Computed values

Q: What does RPBE give for ZrO2 (#14) (baddeleyite cell with a < b < c and β = 99°, tensile strain along [001] under uniaxial-stress conditions) (remark: not checked against measurements; the functionals may not fail in the same way)?
A: The engineering tensile strain at peak stress is 4.7 %.

Task: estimate the DFT-r2SCAN result for ScN (Fm-3m) (in tension along [100], other stresses relaxed) (remark: not checked against measurements; in r2SCAN an instability sets in before the peak).
Answer: engineering tensile strain at peak stress 20 %

Task: estimate the DFT-r2SCAN result for Si2N2O (#36) (sinoite structure, axes c < b < a, uniaxial tension along [010], other stresses relaxed) (remark: not checked against measurements).
Answer: engineering tensile strain at peak stress 30 %

Task: estimate the DFT-PBEsol result for Co (Fm-3m) (in tension along [111], other stresses relaxed) (remark: not checked against measurements; the functionals may not fail in the same way; in PBEsol an instability sets in before the peak).
Answer: engineering tensile strain at peak stress 25 %

Task: estimate the RPBE result for Si3N4 (#159) (α-Si3N4-type, tension along [2-1-10] under uniaxial stress) (remark: not checked against measurements).
Answer: engineering tensile strain at peak stress 18.1 %